Calculated properties

3C-SiC [F-43m], Pt migration by the interstitial mechanism, path: the lowest for long-range travel, charge 0; r2SCAN (remark: not checked against measurements); lowest principal value of the migration dipole tensor, P_saddle − ⟨P_ground⟩ with the ground state averaged over its orientations (positive when it dilates the lattice) -12.4 eV; intermediate principal value of the saddle-point elastic dipole tensor relative to the orientation-averaged ground state (positive = expansive) -6.2 eV; highest principal value of the activation elastic dipole tensor (saddle point minus orientation-averaged ground state, positive for expansion) 21.8 eV
wurtzite AlN with Be on 8.33% of the cation sites and O on 8.33% of the anion sites, stress-free, one quasi-random Al44Be4N44O4 cell; PBEsol; static dielectric tensor component ε_11 = ε_22 at constant strain (3 ∥ c) 8.45; static dielectric constant along c at fixed strain 9.90